We ran r2SCAN+D3(BJ) on C20H13Br2Sb in P-1 (remark: doubtful) and found that its conduction-band effective mass is 5.35 mₑ.
We ran MS2 on the rubidium aluminum bismuth hydride RbAlBiH in R3m and found that its conduction-band effective mass is 0.09 mₑ.